crystal & symmetry & case & functional & remark & density of states within about 0.4 eV of the Fermi level [states/eV per atom] \\
\hline
monoclinic Ti$_{2}$ZrHfSi$_{8}$ & Pm, #6 & W-on-Ti substitution (WTi) (site 1 of 2), 1 in every 4 substituted & rev-vdW-DF2 & - & 0.371 \\
rhombohedral GaIr$_{3}$Y$_{2}$ & R-3m, #166 & neutral Y-site vacancy (VY), supercell of 24 atoms & r2SCAN-L & doubtful: the average over energy may be far from the value at the Fermi level itself, and can even change the other way & 0.658 \\